We ran PBEsol ΔSCF on r2SCAN+rVV10 geometries on a Ru atom (in C8H10O2Ru; bonded to 6 C, and to O of the surface) of the adsorbed product of the step Ru(dmbd)(CO)3 → Ru(dmbd)(CO)2* + CO (dmbd = 2,3-dimethylbutadiene) on hydroxylated (-111) face of monoclinic-phase HfO<sub>2</sub> bearing 2.3 terminal and 2.3 bridging OH groups per square nanometer (coverage 0.76 per nm²) (remark: its lab check passed, but had no case like this; its calibration, in a metal, may not carry over; the product may have lower forms; less sure for a transition metal in a compound) and found that its Ru 3d5/2 core-level binding energy (CLBE, from the surface's pre-adsorption vacuum level, aligned to one measured peak) is 286.09 eV.
When a surface Ru atom (bonded to H and 9 Ru, and to C and B of the adsorbate; 0.1 Å above the adsorbate-free surface's top heavy atom; one of 3 alike) beside intact adsorbed BMe3 on bare Ru(0001) (coverage 0.99 per nm²) is calculated with r2SCAN ΔSCF on r2SCAN+rVV10 geometries (remark: its lab check passed, but had no case like this), the Ru 3d5/2 core-level binding energy relative to E<sub>F</sub> (calibrated against one experimental peak) is 279.79 eV, the Ru 3d5/2 chemical shift referenced to the substrate's own Ru 3d5/2 line is -0.20 eV, the Ru 3d5/2 CLS in the initial-state approximation, relative to the substrate peak is -0.17 eV and the final-state component of the Ru 3d5/2 CLS (referenced to the substrate line) is -0.03 eV.
We ran RPBE ΔSCF on r2SCAN+rVV10 geometries on a Ru atom (in O2Ru; bonded to 2 O, and to 2 Ti of the surface) of reacted RuO4 (split into ORu (on Ti) and 3 × O (on Ti)) on uncovered (0001) face of titanium (coverage 0.84 per nm²) (remark: its lab check passed, but had no case like this; its calibration, in a metal, may not carry over; other products may be lower; less sure for a transition metal in a compound) and found that its Ru 3d5/2 core-level binding energy relative to E<sub>F</sub> (calibrated against one experimental peak) is 279.07 eV.
We ran r2SCAN ΔSCF on r2SCAN+rVV10 geometries on a Ru atom (bonded to 4 O) of intact adsorbed RuO4 on bare InP(110) surface (coverage 0.68 per nm²) (remark: its lab check passed, but had no case like this; partly dissociated, with a bond stretched by over 18%; its calibration, in a metal, may not carry over; at best metastable, as a reacted form is lower; less sure, as electrons probably drifted into a level that the hole pulls down; less sure for a transition metal in a compound) and found that its Ru 3d5/2 core-level binding energy (CLBE, from the surface's pre-adsorption vacuum level, aligned to one measured peak) is 286.94 eV.